Computed values

At the ωB97X-D3(BJ) level, the reaction of SnCl2 with CH3SH to form Sn(CH3S)Cl and HCl in the gas phase shows a ΔS‡(298 K, 1 bar) relative to separated reactants on the singlet surface of -163.1 J/(mol K) and a vibrational zero-point component of Δ‡H on the singlet PES referenced to the separated reactants of -2.2 kJ mol⁻¹.

At the r2SCAN+rVV10 on rescaled rev-vdW-DF2 geometries level, one magnesium atom incorporated on the silicon sublattice of TiSi at 5.0 Å below the Si/Ti-terminated (210) face (cell axes ordered b < c < a) (remark: the same calculation in rev-vdW-DF2 missed its lab check on pure metals) shows a Mg-for-Si substitution energy vs. solid magnesium and silicon of 2.79 eV.

At the HSE06 on r2SCAN geometries level, an O atom (bonded to 2 In and 1 Ga at 1.78 to 2.13 Å) in a-In–Ga–Zn–O with cation ratio In:Ga:Zn = 1:3:2 (no defects, quench #8) (remark: such values missed their lab check; a learned potential made the glass) shows a C_Q(¹⁷O) of 5.97 MHz.

According to PBEsol on HSE06 geometries, N_O-Si_Al in α-alumina (charge -1, spin 1/2, about C1 symmetry, nucleus: O with 3 Al at 1.77 to 1.89 Å, 2.49 Å from the atom with the most spin) (remark: this charge is never the stable one) has a ¹⁷O hyperfine coupling (Axx + Ayy + Azz)/3 of -98.2 MHz, an anisotropic ¹⁷O hyperfine coupling constant b (A∥ = a + 2b) of -11.9 MHz, a CQ(¹⁷O) of 2.61 MHz and a local spin population from Voronoi analysis of 0.097 electrons.

According to r2SCAN+rVV10, a parallel bilayer of MgCl2 on SnS2 with its upper layer shifted 5/12 of the cell's long diagonal from AbC CaB stacking (ABC notation read from the bottom, anion planes capitalized, common strained lattice, AbC AbC reached at 1/3) (remark: not checked against measurements) has an E_rel (reference: AbC AbC stacking) of 6.35 meV per unit cell, a d_int (distance between the layers' facing atomic planes) of 3.203 Å and a potential step (top vacuum minus bottom vacuum) of 86.3 mV.

At the HSE06 level, Si_Al-Va_Al in aluminum nitride (M_tot = 2 μ_B at q = +2, M_tot = 3 μ_B at q = +1, metastable state at q = +2) (remark: may be a broken-symmetry spin state; the spin is unsure; the pair isn't bound at some charges) shows a mass-weighted displacement ΔQ between charge states +2 and +1 of 1.22 amu^½ Å and a maximum atomic displacement between charge states +2 and +1 of 0.14 Å.

At the r2SCAN on HSE06 geometries level, Zn_Ga-Va_O in β-gallium oxide (charge 0, spin 1/2, on the O site with 3 Ga at a mean 1.91 Å and the Ga site with 6 O at a mean 2.00 Å, about C1 symmetry, nucleus: Zn with 5 O at 1.96 to 2.16 Å, part of the defect, 3.38 Å from the atom with the most spin) (remark: this charge is never the stable one; the isotropic part lacks core polarization) shows a ⁶⁷Zn isotropic hyperfine interaction A_iso of 9.16 MHz and an axial component (A∥ − A_iso)/2 of the ⁶⁷Zn hyperfine tensor of 2.18 MHz.

At the r2SCAN on r2SCAN+rVV10 geometries level, the reaction Si-C + CH3OH → Si-OCH3 + H-C of one molecule with one Si-C bond in SiBCN (amorphous, 8 at% H, model formula Si28B24N54C8H10) (mean of representative bonds, n = 3) (remark: the same calculation in r2SCAN+rVV10 missed its lab check on reaction energies; the glass is a bond-switching model; this glass's gap and easiest reactions may be those of defects; many such bonds gave no path; at some sites the attacked bond doesn't fully break) shows a reaction energy relative to the gas-phase molecule and the pristine glass (negative = exothermic) of 3.30 eV.

According to HSE06 on r2SCAN geometries, an O atom (bonded to 4 In; 3.26 Å from the defect) at an O vacancy holding one H (charge +1; as H on metal; the missing O was bonded to 4 In; nearest metals In at 2.3 Å, In at 2.4 Å, In at 2.5 Å, In at 2.6 Å and In at 3.5 Å) in a-In2O3 (remark: such values missed their lab check; a learned potential made the glass) has a C_Q(¹⁷O) of -0.63 MHz.

According to optB88-vdW//rev-vdW-DF2, the loss of one H atom from adsorbed CHC(O)CHC(O)O to the Pt(111) surface, leaving CC(O)CHC(O)O* and H* (remark: the same calculation in rev-vdW-DF2 missed its lab check) has a forward barrier Ea,fwd, referenced to the adsorbed reactant of 1.01 eV.

At the r2SCAN+rVV10//rev-vdW-DF2 level, TiCl4 on the Si-terminated (111) facet of TiSi2 (C54 structure) after preadsorption of 3.7 N(CH3)2 per nm² (surface cell area 1.36 nm²) (remark: the same calculation in rev-vdW-DF2 missed its lab check on clean surfaces; it binds differently on the clean surface) shows a ΔE_ads relative to the clean surface (positive = weaker adsorption) of 0.01 eV.

According to rev-vdW-DF2//r2SCAN+rVV10, the etch step *WOCl2 + *Cl → WOCl3(g) (the W is an adatom, and takes Cl from the terrace) on Cl-covered W(110) (5.3 Cl atoms per nm² on the terrace) (1.13 nm² surface cell) (remark: not checked against measurements) has an E_rxn to the adsorbed product state of -0.01 eV.

According to r2SCAN on HSE06 geometries, W on Hf's site next to interstitial H in monoclinic HfO2 (space group P21/c) (charge 0, spin 1/2, about C1 symmetry, nucleus: W with 1 H at 1.64 Å and 7 O at 2.01 to 2.23 Å, part of the defect and with the most spin) has a local spin population from Voronoi analysis of 0.763 electrons.

According to PBE0-D3(BJ) on r2SCAN+rVV10 geometries, the reaction As-Se + NH3 → As-NH2 + H-Se of one molecule with one As-Se bond in As2Se3 (amorphous) (representative scissile bond of 2.5 Å, attacked As center 3-fold coordinated by Se, departing Se 2-fold by As with a bond angle of 88°) (remark: the same calculation in r2SCAN+rVV10 missed its lab check on reaction energies; a learned potential made the glass; the attacked bond doesn't fully break) has a reaction energy relative to the gas-phase molecule and the pristine glass (negative = exothermic) of 1.08 eV.

According to r²SCAN, vanadium nitride (space group Fm-3m) ([110] tensile deformation with full transverse and shear relaxation) (remark: this method missed its lab check; in r2SCAN the structure is unstable, or nearly so, even before it's strained; earlier instabilities weren't tested) has an ideal tensile strength (first maximum of the true stress) of 57.5 GPa and a ratio of theoretical strength to Young's modulus (σth/E) of 0.136.

At the PBEsol on HSE06 geometries level, Al on Zr's site next to N on O's site in HfZrO4 (space group Pc) (polar orthorhombic phase, Hf and Zr in alternate (001) planes, charge +3, spin 1/2, on the O site with 1 Hf and 2 Zr at a mean 2.11 Å, about C1 symmetry, nucleus: Al with 4 O at 1.79 to 1.90 Å, 1 N at 1.94 Å, 1 Hf at 2.92 Å and 1 Zr at 2.92 Å, part of the defect, 1.94 Å from the atom with the most spin) shows a quadrupole coupling constant CQ(²⁷Al) of 12.4 MHz and a local spin population from Voronoi analysis of 0.018 electrons.